DFT results

Mn5Sc3Ti4O16 (P2/m), neutral O vacancy / DFT-r2SCAN / ΔM_tot per vacancy: 0.00 μB
lanthanum platinum selenide La4PtSe3 (#65), neutral point defect V_Se / r²SCAN+rVV10 / ΔM_tot per vacancy: 0.00 μB
LiScGeO4 (#91), neutral point defect V_O / DFT-r2SCAN / ΔM_tot per vacancy: 0.00 μB
MgHfSi2Te6 (#146), neutral point defect V_Mg / DFT-r2SCAN / ΔM_tot per vacancy: 0.00 μB
bismuth magnesium telluride Bi2MgTe4 (#227), neutral point defect V_Mg / r²SCAN+rVV10 / ΔM_tot per vacancy: 0.00 μB
scheelite-type ThGeO4, neutral point defect V_Ge / DFT-r2SCAN / ΔM_tot per vacancy: 0.00 μB
Ba4CaSi2Sb (#140), neutral point defect V_Ca / DFT-r2SCAN / ΔM_tot per vacancy: -1.46 μB
AlAsO4 (P-421m), neutral O vacancy / DFT-r2SCAN / ΔM_tot per vacancy: 0.00 μB
intermetallic Zr4MnBi2 (#140), neutral point defect V_Zr / DFT-r2SCAN / ΔM_tot per vacancy: 1.75 μB
Ba7LaMnNb15O48 (#1), neutral point defect V_O / DFT-r2SCAN / ΔM_tot per vacancy: 2 μB
NaSr3SiS3 (I-43m), neutral S vacancy / DFT-r2SCAN / ΔM_tot per vacancy: 0.00 μB
beta-Li3VO4, neutral point defect v_O / r²SCAN+U / ΔM_tot per vacancy: 0.00 μB
Y4As2Te3 (P-3m1), neutral Te vacancy / r²SCAN+rVV10 / ΔM_tot per vacancy: 0.00 μB
MnSiAs2O6 (#14), neutral point defect V_O / r²SCAN+U / ΔM_tot per vacancy: 0.00 μB
calcium lead zirconium oxide Ca2PbZrO6 (#146), neutral point defect V_O / DFT-r2SCAN / ΔM_tot per vacancy: 0.00 μB
radium tungsten sulfide RaWS4 (#142), neutral point defect V_W / DFT-r2SCAN / ΔM_tot per vacancy: 0.00 μB
Cs2BeAlTiO4(AsO4) (#4), neutral point defect V_O / DFT-r2SCAN / ΔM_tot per vacancy: 0.00 μB
YZr15O12N13 (#146), neutral point defect V_N / DFT-r2SCAN / ΔM_tot per vacancy: 0.00 μB
intermetallic Sc2AgZn (#123), neutral point defect V_Zn / DFT-r2SCAN / ΔM_tot per vacancy: 0.00 μB
AgCuHgSnS4 (#82), neutral point defect V_Ag / DFT-r2SCAN / ΔM_tot per vacancy: 0.00 μB
TaSbO5 (#5), neutral point defect V_O / DFT-HSE06 / ΔM_tot per vacancy: 0.00 μB
K3YIr6O19 (R3), neutral O vacancy / DFT-r2SCAN / ΔM_tot per vacancy: 0.01 μB
InSiAsO6 (#163), neutral point defect V_O / DFT-r2SCAN / ΔM_tot per vacancy: 0.00 μB
niobium chloride Nb3Cl7 (#64), neutral point defect V_Nb / r²SCAN+rVV10 / ΔM_tot per vacancy: 0.99 μB
Sr4GeTe2 (#122), neutral point defect V_Te / r²SCAN+rVV10 / ΔM_tot per vacancy: 0.00 μB
hafnium oxide Hf12O23 (#8), neutral point defect V_Hf / DFT-r2SCAN / ΔM_tot per vacancy: 0.00 μB
Pb2Be8AlTaO14 (#26), neutral point defect V_O / DFT-r2SCAN / ΔM_tot per vacancy: 0.00 μB
Ca2AlAsO6 (P21/c), neutral O vacancy / DFT-r2SCAN / ΔM_tot per vacancy: 0.00 μB
La2N2S (C2/c), neutral La vacancy / DFT-r2SCAN / ΔM_tot per vacancy: 0.32 μB
titanium vanadium oxide Ti3VO6 (#7), neutral point defect v_O / DFT-r2SCAN / ΔM_tot per vacancy: -0.06 μB
ordered Ta0.5Nb0.5C (#194), neutral point defect V_C / DFT-r2SCAN / ΔM_tot per vacancy: 0.00 μB
copper aluminum oxide CuAl3O6 (#146), neutral point defect V_O / DFT-r2SCAN / ΔM_tot per vacancy: 0.00 μB